Computed values

wurtzite AlN:Hf with 6.25% cation-site substitution and 2.08% of cation sites vacant for charge compensation ((0001) film, equibiaxial strain +3%, one SQS realization (Al44Hf3N48), lowest unconstrained path found for polarization switching in 48 f.u.) was studied in GGA-PBEsol (remark: not checked against measurements), where its polarization switching barrier equals 63.6 meV per formula unit.
Within r²SCAN, HfO2 (polar orthorhombic Pca2₁) doped with Mg on 6.25% of the cation sublattice and charge-balanced by vacancies on 3.12% of O sites ((001) film with ε_xx = ε_yy = -2% in the film plane, one Hf30Mg2O62 SQS supercell, homogeneous reversal via space group Pbcm, O atoms traversing the cation planes) (remark: not checked against measurements) is found to have a polarization switching barrier of 155.6 meV per formula unit, a relative energy of the reversed state (initial state = 0, dopants not redistributed) of 18.1 meV per formula unit and a c-axis spontaneous polarization, half the polarization change on switching of 69.7 μC/cm2.
Within HSE06 on r²SCAN+rVV10 geometries, Al,Nb-codoped polar orthorhombic HfO2 (Pca2₁) with 6.25% Al and 6.25% Nb on the cation sites (uniform switching with polar-spacer interchange, (001) film, ε_biax = 0%, one quasirandom Hf28Al2Nb2O64 cell) (remark: not checked against measurements; may be too low, as this method's own top may lie elsewhere) is found to have a polarization switching barrier of 33.7 meV per formula unit.
polar orthorhombic (Pca21) HfO2 with N on 3.12% of the anion sites and compensating vacancies on 1.56% of the O sites ((111) film at 0% biaxial strain, Hf32O61N2 cell, uniform polarization reversal with oxygen crossing the cation planes, through Pbcm) was studied in r²SCAN (remark: not checked against measurements), where its polarization switching barrier equals 194.6 meV per formula unit, its relative energy of the reversed state (initial state = 0, dopants not redistributed) equals 21.5 meV per formula unit and its c-axis spontaneous polarization, half the polarization change on switching equals 68.6 μC/cm2.
Within LDA, polar orthorhombic (Pca21) ZrO2 with La on 6.25% of the cation sites and compensating vacancies on 1.56% of the O sites ((001) film at +1% biaxial strain, one quasi-random Zr30La2O63 cell, uniform polarization reversal with the polar and spacer layers swapping roles) (remark: not checked against measurements) is found to have a polarization switching barrier of 28.3 meV per formula unit, a relative energy of the reversed state (initial state = 0, dopants not redistributed) of 17.8 meV per formula unit and a c-axis spontaneous polarization, half the polarization change on switching of 38.2 μC/cm2.
ZrO2 (polar orthorhombic Pca2₁) doped with Mg on 6.25% of the cation sublattice and charge-balanced by vacancies on 3.12% of O sites ((001) film with ε_xx = ε_yy = +2% in the film plane, one Zr30Mg2O62 SQS supercell, homogeneous reversal via space group Pbcm, O atoms traversing the cation planes) was studied in GGA-PBEsol (remark: not checked against measurements; includes an atom's hop to another site), where its polarization switching barrier equals 157.4 meV per formula unit, its relative energy of the reversed state (initial state = 0, dopants not redistributed) equals 20.1 meV per formula unit and its c-axis spontaneous polarization, half the polarization change on switching equals 72.6 μC/cm2.
Within GGA-PBEsol, ZrO2 (polar orthorhombic Pca2₁) doped with Lu on 6.25% of the cation sublattice and charge-balanced by vacancies on 1.56% of O sites ((001) film, equibiaxial strain 0%, one SQS realization (Zr30Lu2O63), lowest unconstrained path found for polarization switching in 32 f.u.) (remark: not checked against measurements) is found to have a polarization switching barrier of 28.5 meV per formula unit.
Within HSE06 on r²SCAN+rVV10 geometries, polar orthorhombic (Pca21) HfO2 with Ag on 6.25% of the cation sites and compensating vacancies on 4.69% of the O sites (stress-free, one quasi-random Hf30Ag2O61 cell, uniform polarization reversal with oxygen crossing the cation planes, through Pbcm) (remark: not checked against measurements) is found to have a polarization switching barrier of 200.7 meV per formula unit.
polar orthorhombic (Pca21) ZrO2 with Mg on 3.12% of the cation sites, compensating vacancies on 1.56% of the O sites and uncompensated vacancies on 3.12% of the O sites (stress-free, one quasi-random Zr31MgO61 cell, uniform polarization reversal with oxygen crossing the cation planes, through Pbcm) was studied in r²SCAN+rVV10 (remark: not checked against measurements), where its polarization switching barrier equals 118.8 meV per formula unit, its relative energy of the reversed state (initial state = 0, dopants not redistributed) equals 15.4 meV per formula unit and its c-axis spontaneous polarization, half the polarization change on switching equals 65.9 μC/cm2.
magnesium- and hafnium-codoped wurtzite AlN, with 8.33% and 8.33% of cation sites occupied, respectively ((0001) film, equibiaxial strain -3%, one SQS realization (Al40Mg4Hf4N48), lowest unconstrained path found for polarization switching in 48 f.u.) was studied in HSE06 on r²SCAN+rVV10 geometries (remark: not checked against measurements), where its polarization switching barrier equals 89.6 meV per formula unit.
HfO2 (polar orthorhombic Pca2₁) doped with Sc on 6.25% of the cation sublattice and charge-balanced by vacancies on 1.56% of O sites ((111) film, equibiaxial strain -2%, one SQS realization (Hf30Sc2O63), lowest unconstrained path found for polarization switching in 32 f.u.) was studied in r²SCAN (remark: not checked against measurements), where its polarization switching barrier equals 33.6 meV per formula unit.
wurtzite GaN with Zn on 12.5% of the cation sites and Sn on 12.5% of the cation sites (stress-free, one quasi-random Ga36Zn6Sn6N48 cell, lowest unconstrained path found for polarization reversal in 48 formula units) was studied in r²SCAN (remark: not checked against measurements), where its polarization switching barrier equals 101.8 meV per formula unit.
Within r²SCAN+rVV10, Al,V-codoped polar orthorhombic ZrO2 (Pca2₁) with 3.12% Al and 3.12% V on the cation sites (unstressed, one Zr30AlVO64 SQS, uniform polarization inversion, SA-type oxygen displacement across the cation planes, Pbcm structure on the path) (remark: not checked against measurements) is found to have a polarization switching barrier of 125.1 meV per formula unit, a relative energy of the reversed state (initial state = 0, dopants not redistributed) of -2.8 meV per formula unit and a c-axis spontaneous polarization, half the polarization change on switching of 74.9 μC/cm2.
Within r²SCAN+rVV10, wurtzite AlN with Ca on 12.5% of the cation sites and Sn on 12.5% of the cation sites (stress-free, one quasi-random Al36Ca6Sn6N48 cell, lowest unconstrained path found for polarization reversal in 48 formula units) (remark: not checked against measurements) is found to have a polarization switching barrier of 70.0 meV per formula unit.
Within r²SCAN, Hf0.5Zr0.5O2 (polar orthorhombic Pca2₁) doped with Ho on 6.25% of the cation sublattice and charge-balanced by vacancies on 1.56% of O sites (unstressed, one Hf15Zr15Ho2O63 SQS, uniform polarization inversion, SA-type oxygen displacement across the cation planes, Pbcm structure on the path) (remark: not checked against measurements) is found to have a polarization switching barrier of 157.8 meV per formula unit, a relative energy of the reversed state (initial state = 0, dopants not redistributed) of 3.7 meV per formula unit and a c-axis spontaneous polarization, half the polarization change on switching of 67.6 μC/cm2.
Within r²SCAN+rVV10, HfO2 (polar orthorhombic Pca2₁) doped with Y on 6.25% of the cation sublattice and charge-balanced by vacancies on 1.56% of O sites (uniform switching with polar-spacer interchange, (001) film, ε_biax = -2%, one quasirandom Hf30Y2O63 cell) (remark: not checked against measurements) is found to have a polarization switching barrier of 70.3 meV per formula unit, a relative energy of the reversed state (initial state = 0, dopants not redistributed) of 22.9 meV per formula unit and a c-axis spontaneous polarization, half the polarization change on switching of 55.1 μC/cm2.
La,W-codoped polar orthorhombic ZrO2 (Pca2₁) with 12.5% La and 6.25% W on the cation sites (zero external stress, single Zr26La4W2O64 SQS cell, lowest-lying free (unconstrained) switching path found, 32-f.u. cell) was studied in LDA (remark: not checked against measurements; the path passes a structure below both polar states; its saddle is one of uniform reversal), where its polarization switching barrier equals 5.4 meV per formula unit.
Within r²SCAN+rVV10, HfO2 (polar orthorhombic Pca2₁) doped with Lu on 6.25% of the cation sublattice and charge-balanced by vacancies on 1.56% of O sites ((001) film with ε_xx = ε_yy = 0% in the film plane, one Hf30Lu2O63 SQS supercell, homogeneous reversal via space group Pbcm, O atoms traversing the cation planes) (remark: not checked against measurements) is found to have a polarization switching barrier of 170.8 meV per formula unit, a relative energy of the reversed state (initial state = 0, dopants not redistributed) of 2.5 meV per formula unit and a c-axis spontaneous polarization, half the polarization change on switching of 67.2 μC/cm2.
Within HSE06 on r²SCAN+rVV10 geometries, wurtzite Al0.67Sc0.33N with Mg on 2.08% of the cation sites and Si on 2.08% of the cation sites (stress-free, one quasi-random Al30Sc16SiMgN48 cell, lowest unconstrained path found for polarization reversal in 48 formula units) (remark: not checked against measurements) is found to have a polarization switching barrier of 58.9 meV per formula unit.
HfO2 (polar orthorhombic Pca2₁) doped with Be on 3.12% of the cation sublattice and charge-balanced by vacancies on 1.56% of O sites (film orientation (111), biaxial strain 0%, one Hf31BeO63 SQS, switching path: uniform, via tetragonal) was studied in r²SCAN+rVV10 (remark: not checked against measurements; the tetragonal structure is distorted), where its polarization switching barrier equals 59.2 meV per formula unit, its relative energy of the reversed state (initial state = 0, dopants not redistributed) equals 6.2 meV per formula unit, its c-axis spontaneous polarization, half the polarization change on switching equals 50.3 μC/cm2 and its out-of-plane P_s equals 29.4 μC/cm2.
Si,C-codoped wurtzite AlN with 8.33% of the cation sites occupied by Si and 8.33% of the anion sites by C (zero external stress, single Al44Si4C4N44 SQS cell, lowest-lying free (unconstrained) switching path found, 48-f.u. cell) was studied in LDA (remark: not checked against measurements), where its polarization switching barrier equals 99.1 meV per formula unit.
Within LDA, polar orthorhombic (Pca21) ZrO2 with Sc on 12.5% of the cation sites and compensating vacancies on 3.12% of the O sites ((001) film at +2% biaxial strain, one quasi-random Zr28Sc4O62 cell, lowest unconstrained path found for polarization reversal in 32 formula units) (remark: not checked against measurements; the polar phase is strongly distorted; its saddle is one of uniform reversal) is found to have a polarization switching barrier of 10.1 meV per formula unit.
Hf0.5Zr0.5O2 (polar orthorhombic Pca2₁) doped with Ba on 3.12% of the cation sublattice and charge-balanced by vacancies on 1.56% of O sites ((111) film, equibiaxial strain -3%, one SQS realization (Zr16Hf15BaO63), lowest unconstrained path found for polarization switching in 32 f.u.) was studied in HSE06 on r²SCAN+rVV10 geometries (remark: not checked against measurements), where its polarization switching barrier equals 23.9 meV per formula unit.
polar orthorhombic (Pca21) HfO2 with Y on 3.12% of the cation sites and V on 3.12% of the cation sites (stress-free, one quasi-random Hf30YVO64 cell, uniform polarization reversal with the polar and spacer layers swapping roles) was studied in r²SCAN (remark: not checked against measurements; another path to the same state is lower), where its polarization switching barrier equals 46.7 meV per formula unit.